First-principles data

rev-vdW-DF2 run on solid Co(tmeda)(hfac)2, molecular crystal, space group P21/c, 4 formula units per primitive cell finished: mean Co–O bond distance = 2.029 Å, mean Co–N bond distance = 2.171 Å, intermolecular d_min(F···H) = 2.38 Å, shortest intermolecular fluorine–fluorine contact distance = 2.90 Å, intermolecular d_min(O···H) = 2.70 Å